Calculated properties

| formula | space group | functional | shear elastic modulus [GPa] | modulus of elasticity [GPa] | Poisson's ratio ν | mass per unit volume [g/cc] | bulk modulus [GPa] | elastic anisotropy index Aᵁ | expt. |
|---|---|---|---|---|---|---|---|---|---|
| indium tribromide (InBr₃) | C2/m | r2SCAN+rVV10 | 9.1 | 22.9 | 0.26 | 4.76 | 15.1 | 1.2 | density 4.74 g/cm³ (monoclinic) |
| CsRb₃Cd₂Pb₂ | Pm | r2SCAN | 5.7 | 14.8 | 0.30 | 4.81 | 12.0 | 1.7 | - |